DFT results

| Formula | Case | Method | Remark | Result |
|---|---|---|---|---|
| gaseous SnH(NMe2)2 | name: bis(dimethylamido)hydridotin | binary-encounter-Bethe (BEB) theory on Hartree-Fock orbitals with an ωB97M-V threshold | not checked against measurements; its ionization threshold is unsure | peak value of the total electron ionisation cross-section Q_ion 19.9 Å²; energy of the electron-impact ionisation cross-section maximum 72 eV |
| β-Si₃N₄(0001) with mixed OH/NH termination (6.0 and 6.0 groups per nm², respectively) | reaction O-H* + SiMe2(NMe2)2 → O-SiMe2(NMe2)* + HNMe2 (SiMe2(NMe2)2 = bis(dimethylamino)dimethylsilane), cell footprint 1.50 nm², gas pressure set to 10 Pa | transition-state theory on HSE06-D3(BJ)//r²SCAN+rVV10 | r2SCAN+rVV10 missed its lab check on sticking probabilities; a lower path may exist; the slab has a lower form | log10 of the net turnover frequency in s⁻¹ at 150 °C, neglecting competing reactions -2.0; log10 of the net turnover frequency in s⁻¹ at 250 °C, neglecting competing reactions -2.1; log10 of the net turnover frequency in s⁻¹ at 350 °C, neglecting competing reactions -2.2; log10 of the net turnover frequency in s⁻¹ at 450 °C, neglecting competing reactions -2.2 |
| gas-phase reaction TiI2 → TiI + I | - | CCSD(T)//PBE0-D3(BJ) | - | enthalpy of bond dissociation at 298 K 361.2 kJ mol⁻¹ |
| bare Mo(110) | reaction iPrOH → OiPr* + H* (by O-H scission; iPrOH = isopropanol), 1.12 nm² cell | r²SCAN+rVV10 | - | net Bader charge of the reacting O atom at the TS -1.15 e; net Bader charge of the reacting H atom at the TS 0.20 e |
| transition state of the gas-phase silylation Rh(acac)(cod) + SiH4 → Rh(SiH3)(cod) + Hacac | singlet path, step 1 of 2; Hacac: acetylacetone (enol), acac: acetylacetonate, cod: 1,5-cyclooctadiene | ωB97X-D3(BJ) | - | imaginary-mode wavenumber (magnitude) 69 cm⁻¹; length of the additional Rh-H bond between the two reactants 1.79 Å; MBO(Rh–H) for the additional bond between reactants 1 and 2 0.30; overall charge on the first reactant's atoms by Hirshfeld (stockholder) partitioning 0.08 e |
| hydrolytic Si–O cleavage facilitated by aqueous H₂PO₄⁻ in a Si(OSiH₃)(OH)₂-OSiH₃ cluster representing SiO₂ | explicit solvation by 3 further H2O, 1 mol dm⁻³ etchant, by an associative mechanism | LC-ωPBE-D3(BJ)/SMD//B3LYP-D4 | this method missed its lab check | Gibbs free energy barrier at 25 °C (largest rise from the reactants or any preceding minimum) 60.2 kJ mol⁻¹; decadic logarithm of the Eyring–Polanyi rate per bond in s⁻¹ at 25 °C with etchant at 1 mol dm⁻³ 2.2 |
| bond scission of adsorbed SiH₂Cl that gives SiHCl* and H* on tungsten (110) | - | harmonic transition-state theory on r²SCAN+rVV10//rev-vdW-DF2 | the same calculation in rev-vdW-DF2 missed its lab check on barriers | log10(k_rev/s⁻¹) at 300 °C, per site at unit coverages 8.2 |
| dangling bond on an N atom bonded to two Ga and one Al, near Si₃N₄/polar-Al₀.₂₅Ga₀.₇₅N interfaces | in Al₀.₂₅Ga₀.₇₅N at a distance of 1.0 Å from its N-face (000-1) interface with Si₃N₄ (no. 2), Fermi level at the top of the Al₀.₂₅Ga₀.₇₅N valence band, taking molecular H₂ as the reference | HSE06 | one site in one model; a nearby site is lower; a lower state of another sort isn't counted; not checked against measurements | formation energy of the defect in charge state 0 relative to the same site passivated by hydrogen 1.98 eV |
| amorphous In-Ga-Zn oxide (In:Ga:Zn = 10:1:1) | In atom (bonded to 6 O at 2.15 to 2.32 Å), defect-free, quenched sample 3 | LAK on r²SCAN geometries | such values missed their lab check, which had only other elements; a learned potential made the glass | nuclear quadrupole interaction constant C_Q(¹¹⁵In) 77 MHz |
| gas-phase dissociative electron attachment e⁻ + C3H6 → allyl⁻ + H | parent molecule: propene, allyl: allyl radical | r²SCAN-D4//ωB97X-D3(BJ) | not checked against measurements | thermodynamic threshold (T = 0 K) 3.09 eV |
| a-In–Ga–Zn–O with cation ratio In:Ga:Zn = 1:2:1 | In atom (bonded to 6 O; 2.53 Å from the defect) at interstitial H (charge -1; as a hydroxyl; nearest metals Ga at 2.4 Å, In at 2.5 Å, Ga at 2.8 Å, Ga at 2.9 Å and In at 3.0 Å) | r²SCAN | such values missed their lab check, which had only other elements; a learned potential made the glass; it may ionize in a larger cell; metals trap two of the electrons, and in HSE06 such forms are almost never as stable as charge +1; includes a lasting rearrangement of the glass | nuclear quadrupole interaction constant C_Q(¹¹⁵In) -137 MHz; electric field gradient asymmetry parameter 0.67 |
| gaseous Mo(C2H4) | name: (ethylene)molybdenum | B2GP-PLYP-D3(BJ)//ωB97X-D3(BJ) | not checked against measurements; a ground state's spin is unsure | EA (adiabatic) 0.45 eV; vertical detachment energy of the anion 0.45 eV |
| gaseous TeHPh⁺ | doublet, cation of: hydrido(phenyl)tellurium | ωB97X-D3(BJ) | - | net Hirshfeld charge on the Te atom 0.59 e; net Hirshfeld charge on the single-atom hydrogen ligand of the central tellurium 0.06 e; Hirshfeld charge on the phenyl ligand 0.35 e; integrated spin density on the Te atom (Hirshfeld partitioning) 0.68; Hirshfeld atomic spin population of the lone hydrogen atom on the central tellurium 0.01; Hirshfeld spin population on the phenyl ligand 0.31 |
| gas-phase reaction CdCl → Cd + Cl | - | r²SCAN-D4//PBE0-D3(BJ) | - | enthalpy of bond dissociation at 298 K 211.3 kJ mol⁻¹ |
| dissociation step *Al(CH₃)₂ → *Al(CH₃) + *CH₃ on the (110) facet of RhAl terminated by both Al and Rh | - | r²SCAN+rVV10//rev-vdW-DF2 | this method puts whole depositions too far uphill | surface reaction energy ΔE, each adsorbate in its own cell -0.35 eV |
| β-Ga₂O₃ | substitutional technetium impurity at the gallium site, Ga site type: 4 × O at mean 1.84 Å, spin polarization 1 μB at q = +3 and 2 μB at q = +2, metastable minimum used for q = +2 | r²SCAN | such energies were too low in their lab check | vertical emission energy for radiative electron capture at charge state +3 1.64 eV |